1. RbTlSnCl6 (P-31c): r²SCAN+rVV10 ΔEf -1.48 eV atom⁻¹
2. Na2SnTeS4 (I-4): r²SCAN+rVV10 ΔEf -0.72 eV atom⁻¹
3. SrSe3 (Aea2): r²SCAN+rVV10 effective electron mass in the c direction 0.43 m_e, b-axis electron effective mass 0.55 m_e, electron effective mass along a 0.58 m_e
4. Ca2MgAu2In3 (Cm): r²SCAN worst-axis ρ0λ 24.1 ×10⁻¹⁶ Ω m²
5. Li3Zn2Sn4 (P6_3/mmc): r²SCAN average Bader volume per Li atom 4.0 Å³, average Bader volume per Zn atom 21.4 Å³, average Bader volume per Sn atom 35.0 Å³
6. C28H32N2O4S4 (P-1): r²SCAN+rVV10 shifted to the HSE06 gap refractive index extrapolated to infinite wavelength 1.77, high-frequency dielectric constant ε∞ 3.12, index of refraction n for 589 nm light 1.80, static electronic birefringence 0.140, birefringence value (Δn) at λ = 589 nm 0.159, Abbe number 29
7. Fe3Cr2Sn(PO4)6 (P1): r²SCAN+U free-carrier plasma frequency 0.31 eV, root-mean-square Fermi velocity 0.42 ×10⁵ m/s, ρ0λ product 243 ×10⁻¹⁶ Ω m², min. plasma freq. 0.14 eV, plasma frequency along the direction where it is highest 0.48 eV, resistivity–mean free path product along the best axis 113 ×10⁻¹⁶ Ω m²
8. V2OF8 (P2/c): r²SCAN+rVV10 shifted to the HSE06 gap direct absorption onset at α = 1 μm⁻¹ 4.06 eV, theoretical offset of the absorption onset above the band gap 0.02 eV, direct absorption onset at α = 10 μm⁻¹ 4.20 eV, direct-transition absorption coefficient α(589 nm) 0.00 per μm, theoretical maximum power conversion efficiency of a 0.5 μm thick solar cell from direct absorption 0.0 %